* amorphous InGaZnO4 with a low mass density of 5.24 g cm⁻³, In atom (neighbours O at 2.16, 2.18, 2.19 and 2.33 Å; H at 1.73 Å; nearest metal In at 3.16 Å; 1.73 Å from the defect) at interstitial H (charge -1; as H on metal; nearest metals In at 1.7 Å, Ga at 3.1 Å, Ga at 3.5 Å, Zn at 3.7 Å and Ga at 3.7 Å): r2SCAN (remark: not checked against measurements; a learned potential made the glass; usually not the lowest form at this charge; without the cell's charged background, about 0.2 eV higher per unit of positive charge; with the core hole its sign may differ) initial-state In 1s binding-energy shift (relative to its element's mean in the defect-free film) 0.48 eV, initial-state In 1s binding-energy shift (relative to the same atom without the defect) -0.64 eV